Calculated properties

With DFT (LDA), we obtain for IrAl2 (space group P4/mmm) (+1% uniaxial strain along [110]) a calculated band-gap energy of 0.00 eV. Calculations on LaLuCO (space group #160) (+1.5% [0001] uniaxial strain) with DFT-PBEsol yield an elastic strain energy of 1.480 meV atom⁻¹ and a uniaxial normal stress (compression negative) of 2.238 GPa. Calculations on ScHf₃ (space group #194) (+1.6% [0001] uniaxial strain) with PET-OMAD-S (machine-learned potential) yield a mean atomic volume of 22.0 Å3/atom. As measured, NbC (Fm-3m) has a shear modulus of 188 GPa (B1, 300 K), a Young's modulus of 580 GPa, a C11 of 620 GPa (rock salt, single crystal) and a C12 of 200 GPa (rock salt, single crystal). With DFT-PBEsol, we obtain for rock-salt NbC a near-Fermi-level density of states (DOS, window half-width ≈ 0.2 eV) of 0.361 states/eV per atom, an average band velocity magnitude at E_F of 8.207 10⁵ m/s, an isotropic shear modulus μ (Hill approximation) of 213.7 GPa, a Young's modulus E in the Hill approximation of 525.0 GPa, an elastic constant C11 of 718.9 GPa and an elastic constant C12 of 123.5 GPa.